DFT results

A Sn-on-Y substitution (Sn_Y) in orthorhombic yttrium trifluoride (Pnma) was studied in HSE06, where its r_min(Sn–F), charge state q = -3 equals 2.22 Å and its off-centre displacement of the Sn atom at charge -3 equals 0.49 Å.